Simulation summary

Q: What does DFT (r2SCAN) give for Na3PuO4(OH)2 (Fdd2)?
A: The net spin moment is 0.08 Bohr magnetons per atom.

Q: What does r²SCAN+U give for Mn₁₅O₂₈ (P1̄, triclinic)?
A: The net spin moment is 1.14 Bohr magnetons per atom.

Task: estimate the r²SCAN+U result for FrCrC₂O₆ (R3̄, rhombohedral).
Answer: net spin moment 0.30 Bohr magnetons per atom

Q: What does DFT (r2SCAN) give for SnFeRh₂ (I4/mmm, tetragonal)?
A: The net spin moment is 1.03 Bohr magnetons per atom.
As measured, SnFeRh2 (I4/mmm) has a saturation moment per atom of 0.925 μB (tetragonally distorted Heusler, 4.2 K).